Computed values

- slab model of the monoclinic HfO2 (110) surface (P21/c, free-standing, 8 cation layers), in-plane lattice constants optimized, areas taken before relaxation, unpassivated: r2SCAN+rVV10 (remark: not checked against measurements; the k-mesh can miss a band edge) Eea relative to the bulk conduction-band edge (mean of both sides) 1.69 eV
- slab model of the monoclinic Hf0.5Zr0.5O2 (110) surface (P21/c, free-standing, 8 cation layers), alternate-plane Hf/Zr ordering, ε_biaxial = +3%, bare surfaces: r2SCAN+rVV10 (remark: not checked against measurements; the k-mesh can miss a band edge) Eea relative to the bulk conduction-band edge (mean of both sides) 1.78 eV
- substrate-free ZrO2 film with a thickness of 6 cation layers, cut parallel to the (010) plane of the polar Pca21 crystal, polar axis [001], H2O-covered surfaces (4 H2O/27 Å² each): one-shot HSE06 on r2SCAN+rVV10 orbitals and geometries (remark: not checked against measurements; some molecules are loosely bound and turn easily; sensitive to the arrangement of H; the k-mesh can miss a band edge) EA (bulk band edge, higher-vacuum-level surface) 2.87 eV, EA (bulk band edge, lower-vacuum-level surface) 1.42 eV
- a free-standing (010) film of 4 cation layers cut from brookite (Pbca) TiO2, indexed on a 9.2 × 5.4 × 5.1 Å cell, bare: r2SCAN+rVV10 (remark: not checked against measurements; the k-mesh can miss a band edge) Eea relative to the bulk conduction-band edge (mean of both sides) 4.65 eV